Calculated properties

cubic yttrium oxide (Ia-3, cubic), W interstitial, at the chemical-potential limit giving the lowest formation energy, Δμ(W) = 0 eV (elemental reference)
functional: r2SCAN with HSE06 band edges
remark: a lower state may be missing; not checked against measurements
formation energy with Fermi level at valence band top (charge +2): -0.98 eV
formation energy with Fermi level at valence band top (charge +1): 2.38 eV
formation energy with Fermi level at valence band top (charge 0): 6.62 eV

zinc blende GeSi (F-43m, cubic), substitutional Cr impurity at the Ge site, best-case growth conditions for incorporation, μ_Cr = -0.79 eV and μ_Ge = 0 eV with the elemental standard states as zero
functional: r2SCAN with HSE06 band edges
remark: not checked against measurements
formation energy with Fermi level at valence band top (charge 0): 3.06 eV
formation energy with Fermi level at valence band top (charge -1): 3.83 eV
formation energy with Fermi level at valence band top (charge -2): 5.12 eV
formation energy with Fermi level in mid gap: 3.06 eV